{"formula": "SOCl2", "sg": "P21/c", "case": "at 2 GPa", "xc": "HSE06+D3", "remark": "doubtful", "harmonic average of the effective mass of holes over crystal directions [m_0]": 4.164}
{"formula": "ZrIr2Pt", "sg": "P4/mmm, #123", "xc": "PBEsol", "formation energy from the elements [eV atom⁻¹]": -0.85}
{"formula": "Au3Si", "sg": "Pm-3m, #221", "xc": "MACE-MPA-0 (machine-learned potential)", "average volume per atom [Å³/atom]": 17.4}
{"formula": "Ni9ZnSb2", "sg": "I4/mmm, #139", "case": "I4/mmm order with 56% unlike pairs", "xc": "PBEsol", "average volume per atom [Å³/atom]": 11.9}
{"formula": "Si3CS8", "sg": "C2, #5", "xc": "WC", "harmonic average of the effective mass of holes over crystal directions [m_0]": 1.288}
{"formula": "C4H5N3O2", "sg": "P1, #1", "case": "at 8 GPa", "xc": "r²SCAN+D3(BJ)-ATM", "theoretical minimum vertical band gap [eV]": 2.061}
{"formula": "Ti2Fe2In", "sg": "P4/mbm, #127", "xc": "AM05", "remark": "doubtful: it includes the strain energy of another functional's geometry", "formation energy from the elements [eV atom⁻¹]": -0.15}
{"formula": "Pd4Si", "sg": "P4/nmm", "xc": "HSE06", "theoretical energy band gap [eV]": 0.00}
{"formula": "GdH3", "sg": "P6_3/mmc, #194", "case": "-1% biaxial strain in the (0001) plane", "xc": "PBEsol", "strain along the (0001) plane normal [%]": 0.228}
{"formula": "Ag2MgSnS4", "sg": "Ama2, #40", "xc": "r²SCAN", "formation energy from the elements [eV atom⁻¹]": -0.66}
{"formula": "Ti2CoAl3", "sg": "Cmmm, #65", "xc": "PBEsol", "average volume per atom [Å³/atom]": 14.4}
{"formula": "ZrTa2Fe3", "sg": "P4/mmm, #123", "xc": "PET-OMat-S (machine-learned potential)", "bulk modulus K [GPa]": 185}
{"formula": "InGaZnO4", "sg": "R3m, #160", "case": "-1.5% biaxial strain in the (11-20) plane", "expt.": "unstrained InGaZnO4 (R-3m): band gap 3.5 eV (single crystal)", "xc": "DSH", "theoretical energy band gap [eV]": 4.19}
{"formula": "Cs2SiS3", "sg": "C2/m", "xc": "PBEsol", "bulk modulus K [GPa]": 16}
{"formula": "NbMo2CrN4", "sg": "P3m1, #156", "xc": "PBEsol", "average volume per atom [Å³/atom]": 9.5}
{"formula": "Al2TeSe4", "sg": "C2/m, #12", "case": "on the lattice of Ga2TeSe4", "xc": "r²SCAN+D3(BJ)", "CBM effective mass [m_0]": 0.30}